DFT results

Calculations on an O atom (bonded to 2 In and 1 Ga; to 3 In and 1 Ga without the defect; 2.55 Å from the defect) at interstitial H (charge -1; as H on metal; nearest metals In at 1.8 Å, In at 2.0 Å, Ga at 2.9 Å, In at 3.1 Å and In at 3.3 Å) in a-In-Ga-O (cation ratio In:Ga = 3:1) with HSE06 on r²SCAN geometries (remark: such values missed their lab check; a learned potential made the glass; usually not the lowest form at this charge) yield a ¹⁷O NMR quadrupolar coupling parameter C_Q of -3.06 MHz.
Calculations on an O atom (bonded to 3 Ga at 1.81 to 1.96 Å) in amorphous Ga-Zn oxide (Ga:Zn = 5:1) (defect-free, quenched sample 6) with r²SCAN with semicore states (remark: such values missed their lab check; a learned potential made the glass) yield a ¹⁷O NMR quadrupolar coupling parameter C_Q of 4.45 MHz.
Calculations on an O atom (bonded to 3 In and 1 Zn at 1.94 to 2.33 Å) in amorphous phase of In-Ga-Zn-O with 3:1:1 cation stoichiometry (defect-free, quenched sample 8) with LAK on r²SCAN geometries (remark: such values missed their lab check; a learned potential made the glass) yield a ¹⁷O NMR quadrupolar coupling parameter C_Q of 3.42 MHz.
Calculations on an O atom (bonded to 3 Ga; 2.90 Å from the defect) at an O vacancy with one H 2.9 Å away (charge -1; as H on metal; the missing O was bonded to 3 Ga; the metals nearest to the vacant site are Ga at 1.3 Å, Ga at 1.6 Å, Ga at 2.6 Å, Ga at 3.5 Å and Ga at 3.5 Å) in amorphous-phase Ga2O3 with DFT (r2SCAN) (remark: such values missed their lab check; a learned potential made the glass; metals trap two of the electrons) yield a ¹⁷O NMR quadrupolar coupling parameter C_Q of 5.09 MHz and an EFG tensor asymmetry of 0.35.
Calculations on an O atom (bonded to 2 Ga and 1 Zn; 3.64 Å from the defect) at interstitial H (charge -1; as H on metal; nearest metals Zn at 1.6 Å, In at 1.9 Å, Zn at 2.4 Å, Zn at 2.5 Å and Ga at 2.9 Å) in amorphous phase of In-Ga-Zn-O with 2:1:3 cation stoichiometry with DFT (r2SCAN) (remark: such values missed their lab check; a learned potential made the glass; usually not the lowest form at this charge) yield a ¹⁷O NMR quadrupolar coupling parameter C_Q of 5.32 MHz and an EFG tensor asymmetry of 0.41.
With LAK on r²SCAN geometries, we obtain for an O atom (bonded to 2 Ga and 1 Zn; to 2 Ga and 2 Zn without the defect; 3.10 Å from the defect) at interstitial H (charge -1; as H on metal; nearest metals Zn at 1.7 Å, Ga at 1.7 Å, Ga at 3.2 Å, Ga at 3.3 Å and Ga at 3.4 Å) in a-Ga-Zn-O (cation ratio Ga:Zn = 2:1) (remark: such values missed their lab check; a learned potential made the glass; usually not the lowest form at this charge; includes a lasting rearrangement of the glass) a ¹⁷O NMR quadrupolar coupling parameter C_Q of 4.52 MHz.
Calculations on an O atom (bonded to 1 In and 2 Ga; 3.39 Å from the defect) at interstitial H (charge +1; as a hydroxyl; nearest metals Ga at 2.5 Å, Ga at 2.6 Å, Ga at 2.6 Å, Zn at 2.7 Å and In at 2.8 Å) in amorphous phase of In-Ga-Zn-O with 2:3:1 cation stoichiometry with LAK on r²SCAN geometries (remark: such values missed their lab check; a learned potential made the glass) yield a ¹⁷O NMR quadrupolar coupling parameter C_Q of 5.47 MHz.
With DFT (r2SCAN), we obtain for an O atom (bonded to 3 In and 1 Ga; 3.47 Å from the defect) at an O vacancy (charge +2; the missing O was bonded to 2 In and 1 Ga; nearest metals Ga at 2.0 Å, In at 2.3 Å, In at 2.6 Å, Ga at 2.9 Å and Ga at 3.7 Å) in a-In-Ga-O (cation ratio In:Ga = 2:1) (remark: such values missed their lab check; a learned potential made the glass) a ¹⁷O NMR quadrupolar coupling parameter C_Q of -2.36 MHz and an EFG tensor asymmetry of 0.43.